- KNaPo (P4/nmm): r2SCAN volume 37.4 Å³ per atom